DFT results

crystal	space group	system	functional	remark	result	measured
Cd3Mg3Se2Te4	P3m1	-1% (0001) biaxial strain	DFT (PBEsol)	doubtful	average ε_∞ 6.774; direction-averaged n(0) 2.603	-
BiSbGeO5	Cm	-	DFT (r2SCAN)	-	average ε_∞ 4.708; direction-averaged n(0) 2.170	-
zinc metavanadate (ZnV2O6)	C2	-	PBEsol+U+D3(BJ)-ATM	doubtful: this method may have relaxed the cell to another structure than the given one	average ε_∞ 4.521	-
zinc-blende silicon carbide	-	-	DFT (PBEsol)	-	average ε_∞ 7.069; direction-averaged n(0) 2.659; linear birefringence (e-ray index minus o-ray index) 0.000	electronic permittivity 6.48 (zincblende), refractive index 2.65 (cubic, at 589 nm); SiC (moissanite, P63mc): size of the birefringence 0.043 (synthetic)
Ag2CsF3	Immm	-	DFT (PBEsol)	doubtful	average ε_∞ 3.466; direction-averaged n(0) 1.862	-
InYSe3	R3c	-	r2SCAN+D3(BJ)	-	average ε_∞ 8.357; direction-averaged n(0) 2.891	-
Zn2Cd2SeTe3	Cm	with the lattice vectors of Mg2Zn2SeTe3	DFT (PBEsol)	doubtful	average ε_∞ 8.949; direction-averaged n(0) 2.991	-
Sn2LiI5	C2	under uniaxial strain of +2% in the [100] direction, other dimensions fixed	DFT (r2SCAN)	-	average ε_∞ 6.665; direction-averaged n(0) 2.582	-